Calculated properties

CaMo2Ge2C [P4/mmm], S substituting for C, 1 in 4 by DFT-LDA -> substitution energy -1.17 eV
ZrMnGe, (001)-oriented film, approximately 14 Å thick, indexed in the unit cell of the ordered structure by DFT-LDA -> net magnetic moment 0.29 μB/atom
ScMnRuSi2 [I-4m2] by r2SCAN meta-GGA -> lattice constant a 3.880 Å, lattice constant c 10.18 Å
Mg5CuNi2O8 [P4/mmm], neutral vacant O site (Va_O) (next to 2 Cu and 4 Mg), 32-atom supercell by HSE06 hybrid DFT -> net spin moment of the cell 7.999 μB, largest spin moment on one atom 1.729 μB